AcRh3B in Pm-3m, (110) face
functional: r2SCAN+rVV10
surface energy: 1.96 J/m²

rock-salt PaC, (100) face
functional: GGA-PBE
surface energy: 1.30 J/m²

SrCuSb in P63/mmc, (0001) face
functional: r²SCAN
surface energy: 0.94 J/m²

CdI in I4/mmm, (101) surface
functional: r2SCAN+rVV10
remark: perhaps lowered by a distortion
surface energy: 0.22 J/m²